VTaCSi (R3m)
functional: LDA
heat of formation: -0.44 eV atom⁻¹

Hf2TiVO8 (Cm)
functional: PBE
remark: doubtful
hole effective mass (harmonic mean over directions): 5.297 m_0

Pt3IrSi4 (Cm), -1.5% uniaxial strain along [001]
functional: r2SCAN
maximum first-shell Pt–neighbour separation r_max: 2.933 Å
average transverse strain: 0.489 %

ordered Ta0.75Nb0.25N (C2), [010]–[100] shear strain: +2.25%
functional: rev-vdW-DF2
remark: doubtful
electron band mass: 0.57 m_0